Computed values

[r2SCAN+rVV10] Cu3AlAs2 (I-42d): density = 6.42 g/cm³, energy above competing phases = 168 meV/atom, cohesive energy = 3.74 eV/atom
[r2SCAN+U+rVV10] CoTa2O7 (Pnma): density = 7.24 g/cm³, energy above competing phases = 155 meV/atom
[r2SCAN+U] LaBiFe4O9 (Pmc21): density = 5.82 g/cm³
[r2SCAN meta-GGA] ZrFe2Co6Al3 (Immm): density = 7.26 g/cm³, energy above competing phases = 51 meV/atom, cohesive energy = 4.88 eV/atom, states at Fermi level = 0.17 per eV per atom